Simulation summary

crystal	case	functional	remark	result
benzotriazole adsorbed on Mo(110), with half a layer of O in threefold hollows (2×1)	coverage 0.89 per nm², intact	r2SCAN+rVV10	-	Bader charge on the adsorbate (net, positive for electron loss) -0.23 e; work function change upon adsorption -1.40 eV
HCOOH adsorbed on bare Rh(111)	coverage 1.01 per nm², intact	r2SCAN+rVV10	at best metastable, as a reacted form is lower in r2SCAN+rVV10	Bader charge on the adsorbate (net, positive for electron loss) -0.02 e; work function change upon adsorption -0.68 eV
MeNCH2 adsorbed on α-cristobalite SiO2(101) with 4.9 single silanols per nm²	coverage 0.61 per nm², intact	r2SCAN+rVV10	-	Bader charge on the adsorbate (net, positive for electron loss) 0.08 e; VL shift upon adsorption -0.27 eV
Al(hfac) adsorbed on Ru(0001)	hfac: hexafluoroacetylacetonate	rev-vdW-DF2	-	Bader charge on the adsorbate (net) -0.29 e; adsorption-induced work function change at a coverage of one adsorbate per 1.59 nm² -0.05 eV; wavenumber of the stiffest harmonic adsorbate mode 3052 1/cm